First-principles data

- CrMoNi8 (P4/m): DFT-LDA (remark: doubtful: it includes the strain energy of another functional's geometry) energy of mixing from MoNi4 and CrNi4 in the I4/m structure 5.278 meV/atom